Computed values

orthorhombic RbUZrTe5 [#51] was studied in r²SCAN+rVV10, where its E_form equals -1.05 eV per atom.

Within DFT (r2SCAN), tetragonal TaV2Al [#123] is found to have a principal component of the electric field gradient at the tantalum site of -16.2 ×10²¹ V/m², an EFG asymmetry parameter η at the Ta site of 0.00, an absolute value of eQV_zz/h at the tantalum nucleus of 1239 MHz, a Ta NQR frequency ν_NQR (highest line) of 266 MHz, a principal component of the electric field gradient at the vanadium site of -2.85 ×10²¹ V/m² and an EFG asymmetry parameter η at the V site of 0.90.

cubic Fr2TlAuCl6 [#225] was studied in r²SCAN+rVV10, where its mean Bader effective charge QB of Fr equals 0.89 e, its mean Bader effective charge QB of Tl equals 1.12 e, its mean Bader effective charge QB of Au equals 0.65 e and its mean Bader effective charge QB of Cl equals -0.59 e.

KNa2IrO4 [I-4] was studied in DFT (r2SCAN), where its dNN(Ir–O) equals 1.85 angstrom, its dNN(Na–O) equals 2.31 angstrom and its dNN(K–O) equals 2.68 angstrom.

Within r²SCAN+U+rVV10, Ag2CoI4 [I-42m] is found to have an average cobalt spin moment with its induced spin polarisation included of 3 Bohr magnetons.

Within DFT (r2SCAN), tetragonal Li2SrTa2O7 [#139] is found to have a shear modulus G of 86.3 GPa, a tensile modulus of 209 GPa, a ν of 0.21, a density of 6.75 g/cm3, a bulk modulus of elasticity of 96.3 GPa and a universal anisotropy index A^U of 1.5.

Within hybrid DFT (HSE06), monoclinic MnSn2(BO3)2 [#12] is found to have a calculated lowest direct bandgap of 2.67 eV and a calculated band gap with SOC of 2.66 eV.

monoclinic Cs2AlBSe4 [#5] was studied in r²SCAN+rVV10, where its hole effective mass mh* at 3° from [001] equals 0.92 m₀ and its hole effective mass at 3° from the a* axis equals 1.4 m₀.

monoclinic Cr2VI6 [#12] was studied in r²SCAN+U+rVV10, where its dNN(Cr–I) equals 2.78 angstrom and its dNN(V–I) equals 2.83 angstrom.

Within r²SCAN+rVV10, dehydroxylated pyrophyllite (Al2Si4O11) is found to have a number of electrons in occupied 3p states per Al atom of 0.7, an occupied Al 3p band center relative to the valence band maximum of -4.16 eV, a number of electrons in occupied 3p states per Si atom of 0.9, an occupied Si 3p band center relative to the valence band maximum of -5.83 eV, a number of electrons in occupied 2p states per O atom of 5.2 and an occupied O 2p band center relative to the valence band maximum of -3.85 eV.

tetragonal CaAu4Ga4 [#137] was studied in DFT (r2SCAN), where its real part of the relative permittivity at 633 nm equals -14 and its imaginary relative permittivity (2nk) at 633 nm equals 22.

Within r²SCAN+rVV10, monoclinic C6H8O6 [#4] is found to have an electron effective mass of 4.90 m₀.